DFT results

InGaZnO4 quenched into the amorphous state at 270 K ps⁻¹, O atom (bonded to 2 In and 1 Zn; 3.99 Å from the defect) at an O vacancy (charge +2; the missing O was bonded to 2 Ga and 1 Zn; nearest metals Ga at 2.1 Å, Ga at 2.7 Å, Zn at 2.7 Å, Ga at 3.4 Å and Zn at 3.9 Å); HSE06 on r2SCAN geometries (remark: such values missed their lab check; a learned potential made the glass; the sign means little, as η is near 1); C_Q (e²qQ/h) of ¹⁷O: 4.49 MHz
gaseous SnH2Et, name: ethyldihydridotin; ωB97X-D3(BJ); zero-point energy: 2.114 eV
Mo3Al (space group Pm-3n), free-standing 0.79 nm diameter [100] nanowire, 16 atoms per repeat, as Al4Mo12, 300 K, current along the wire; r²SCAN (remark: not checked against measurements; magnetic here, unlike the bulk, perhaps spuriously; another spin state competes); ballistic conductance G with a rigid -0.2 eV shift of the Fermi level: 6.55 G₀; ballistic conductance G with a rigid -0.1 eV shift of the Fermi level: 5.40 G₀; ballistic conductance G with a rigid +0.1 eV shift of the Fermi level: 5.56 G₀; ballistic conductance G with a rigid +0.2 eV shift of the Fermi level: 5.54 G₀
amorphous Si3N4 with 4.3 NH2 and 4.3 NH per nm², Hf(NO3)4 adsorbed on a full inhibitor layer of acetylacetone (enol) (bound by Hacac + NH2* → C5H7O2* + NH3; 3.4 per nm²), less one molecule per cell,, 1.16 nm² cell; r2SCAN+rVV10 (remark: not checked against measurements; one patch of a glass that a learned potential made; the slab has a lower form); ΔE_ads for the molecularly adsorbed state (negative = stable): -1.72 eV
the gas-phase protolysis TiCl4 + H2O2 → Ti(OOH)Cl3 + HCl; ωB97X-D3(BJ); activation entropy ΔS‡ at 298 K and 1 bar for the singlet pathway from isolated reactants: -161.5 J/(mol K); zero-point vibrational energy contribution to the enthalpy of activation from separated reactants along the singlet path: -6.8 kJ/mol
a-SiO2 surface covered with fluorine at 4.1 atoms/nm², HfCl4 adsorbed, 1.45 nm² periodic slab model; r2SCAN+rVV10 (remark: one patch of a glass that a learned potential made; the slab has a lower form); change in the surface-normal dipole moment per cell on adsorption, positive if its positive end is on the vacuum side: -0.06 e Å; ZPE correction to the adsorption energy: 0.01 eV; harmonic entropy change of adsorption, ΔS_ads(250 °C, 1 bar): -163 J/(mol K)
reaction Co(tmeda)Cl* + AlH(CH3)2Cl* → Co(tmeda)(CH3)Cl* + AlH(CH3)Cl* on Al/Co-terminated CoAl(110), tmeda: tetramethylethylenediamine; harmonic transition-state theory on optB88-vdW//rev-vdW-DF2 (remark: the same calculation in rev-vdW-DF2 missed its lab check on barriers; only an estimate, as no saddle converged); common logarithm of the rate constant of the forward reaction in s⁻¹ per site, at 200 °C and unit coverages: -1.1; common logarithm of the rate constant of the forward reaction in s⁻¹ per site, at 300 °C and unit coverages: 1.1; common logarithm of the rate constant of the forward reaction in s⁻¹ per site, at 400 °C and unit coverages: 2.6; base-10 logarithm of the per-site reverse rate constant in s⁻¹ at 300 °C and unit coverages: 3.9
trigonal Ta2N (space group P-3m1, trigonal), randomly distributed substitutional Mo on Ta sites, 5% of Ta sites, equivalent to 3.0 per 100 total lattice sites; GGA-PBEsol; shortest Mo–Mo distance: 2.90 Å; shortest Mo–N distance: 2.14 Å; shortest Mo–Ta distance: 2.89 Å; shortest N–N distance: 2.98 Å; shortest N–Ta distance: 2.11 Å; shortest Ta–Ta distance: 2.90 Å
Al3O3N (amorphous), reaction Al-N + H2O → Al-OH + H-N of one molecule with one Al-N bond, one site selected for low TS energy, d(Al–N) = 1.87 Å, attacked Al with 2 O and 2 N neighbors, leaving N with 4 Al, ∠Al–N–Al = 82°, 110°, 156° from the attacked bond; r2SCAN+rVV10 (remark: this method missed its lab check on reaction energies; a learned potential made the glass; other bonds change too; the search is unsure in glasses with a metal); reaction energy ΔE referenced to the isolated molecule and the bare glass, negative if favorable: -0.35 eV
wurtzite-type AlN with gadolinium substituted on 16.7% of the cation sites, (0001) film, ε_xx = ε_yy = +1%, single SQS cell (Al40Gd8N48), single ferroelectric domain; r²SCAN (remark: not checked against measurements); stress-form piezoelectric constant (e33): 1.73 C/m²; stress-form piezoelectric constant (e31): -0.61 C/m²; stress-form piezoelectric constant (e15): -0.32 C/m²; effective piezoelectric stress coefficient e31,f of a clamped film: -1.28 C/m²
(01-12)-oriented InF3 surface, reaction In* + 3 F* + 3 CH4(g) → In vacancy + In(CH3)3(g) + 3 HF(g) at a top In atom (originally bonded to 6 F), in-plane supercell area: 1.17 nm2; HSE06-D3(BJ)//r2SCAN+rVV10 (remark: r2SCAN+rVV10 missed its lab check on which materials etch); ΔE_overall per atom removed: 7.16 eV
gas-phase dissociation MoO(Me-amd)⁻ → Mo(Me-amd)⁻ + O, Me-amd: N,N'-dimethylacetamidinato; ωB97M-V//ωB97X-D3(BJ) (remark: not checked against measurements; a ground state's spin is unsure); dissociation energy (T = 0 K): 6.96 eV
dissociation step *CH3C(O)2CC(CH2)O → *CH3C(O)O + *CH2C(C)O on the (111) facet of Mo; optB88-vdW//rev-vdW-DF2 (remark: not checked against measurements); ΔE_rxn (species adsorbed separately): -0.65 eV
•Si≡C3 defect near the SiO2/4H-SiC(11-20) interface, 0.8 Å into the 4H-SiC from interface 2, total charge +1, reaction: Si-H + H in a bond of the channel → bare Si + H2; HISS (remark: one path at one site in one model; an end point may not be fully relaxed; the path dips below its start; the same calculation in HSE06 missed its lab check); energy of the final state relative to the initial state: -0.29 eV
the gas-phase reaction HfI4 + SiCl(OSiH3)3 → HfClI3 + SiI(OSiH3)3, second reactant: a molecular model of a chloride; surface modeled: silica; ωB97M-V//ωB97X-D3(BJ) (remark: another of the model's groups binds in the highest saddle, which may lie too low); Eckart tunnelling factor κ at 100 °C for the highest TS: 1; Eckart tunnelling factor κ at 200 °C for the highest TS: 1; Eckart tunnelling factor κ at 300 °C for the highest TS: 1; Eckart tunnelling factor κ at 400 °C for the highest TS: 1
Ru (space group P63/mmc), open step along [1-100] on the (0001) surface, unreconstructed, one layer high, from the vicinal (1 1 -2 11) surface with terraces 7.4 Å wide, mean of two alternating steps; r2SCAN+rVV10 on rescaled PBEsol geometries (remark: this method missed its lab check); E_step per period along the step: 1220 meV; step formation energy β per unit length: 260.8 meV/Å